Calculated properties

When the band of the bend of H bonded to Ge and Si (mixed with the bend of GeH bonded to two Si; the lower in wavenumber of 2 such; one mode per cell) at the reacting site after the step H* + H* → H2(g) (with both atoms from the first of two neighbouring top atoms that aren't dimerised (SiH-H and GeH-H); each site atom also has an outer H) on H-terminated Si(001)-(2×1) (lateral cell size 2.4 nm²) is calculated with rev-vdW-DF2 (remark: not checked against measurements; the product may have lower forms), the infrared intensity (per cell, field normal to the surface) is 0.0 km/mol.
We ran rev-vdW-DF2 on the band of the Hf-Cl stretch of Cl bonded to Hf (mixed with the torsion of OH bonded to Si; one mode per cell) at the reacting site before the step O-H* + O-HfCl3* → (O)2HfCl2* + HCl (earlier: HfCl4 binds at O-H and loses Cl as HCl) on OH-terminated amorphous SiO2 (4.1 OH nm⁻²) (lateral cell size 1.5 nm²) (remark: not checked against measurements; one small patch, and a learned potential made the glass; less sure, as it couples to atoms that were held) and found that its infrared intensity (per cell, field normal to the surface) is 19 km/mol.